At the PBEsol level, the Ag-Zn-In-Ga compound Ag4Zn4InGa3 (#156) (remark: doubtful: the cell and its end members may not have kept one structure) shows an energy relative to the composition-weighted average of AgZnGa and AgZnIn in their P3m1 forms of 5.001 meV per atom.